Simulation summary

Within r²SCAN, VTlCs<sub>2</sub>O<sub>4</sub> (space group Imm2, orthorhombic) is found to have a total magnetic moment per atom of 0.00 μB per atom.
Within r²SCAN, Sr<sub>2</sub>GeO<sub>4</sub> (space group Fddd, orthorhombic) is found to have a total magnetic moment per atom of 0.00 μB per atom.
AuNa<sub>2</sub>As (space group Cmcm, orthorhombic) was studied in r²SCAN, where its total magnetic moment per atom equals 0.00 μB per atom.
Within r²SCAN, NaKSe<sub>3</sub> (space group Cmc2<sub>1</sub>, orthorhombic) is found to have a total magnetic moment per atom of 0.00 μB per atom.
Y4BCF (space group R-3m) was studied in PBEsol (remark: the magnetic order is undecided), where its total magnetic moment per atom equals 0.00 μB per atom.
AcBO<sub>3</sub> (space group R3m, rhombohedral) was studied in r²SCAN, where its total magnetic moment per atom equals 0.00 μB per atom.
Zr2SnC MAX phase (space group P63/mmc) was studied in r²SCAN, where its total magnetic moment per atom equals 0.00 μB per atom.
Within r2SCAN+D4, HgF<sub>2</sub> (space group P4/nmm, tetragonal) is found to have a total magnetic moment per atom of 0.00 μB per atom.
MgNaAs (space group Pnma, orthorhombic) was studied in HSE06, where its total magnetic moment per atom equals 0.00 μB per atom.
Within r2SCAN+rVV10, InSCl (space group P2<sub>1</sub>/m, monoclinic) is found to have a total magnetic moment per atom of 0.00 μB per atom.
Nb3Se5Br7 (space group P21/m) was studied in r2SCAN+rVV10, where its total magnetic moment per atom equals 0.00 μB per atom.
Within r²SCAN, AcAl2H (space group P3m1) is found to have a total magnetic moment per atom of 0.00 μB per atom.
Mo<sub>2</sub>Th<sub>2</sub>C<sub>3</sub> (space group C2/m, monoclinic) was studied in r²SCAN, where its total magnetic moment per atom equals 0.00 μB per atom.
Within PBEsol, AlV<sub>3</sub>C (space group Pm-3m, cubic) (remark: the magnetic order is undecided) is found to have a total magnetic moment per atom of 0.00 μB per atom.
Within r²SCAN, LiMg2Ag (space group P4/mmm) is found to have a total magnetic moment per atom of 0.00 μB per atom.
Within r²SCAN, Lu<sub>2</sub>O<sub>3</sub> (space group R-3c, rhombohedral) is found to have a total magnetic moment per atom of 0.00 μB per atom.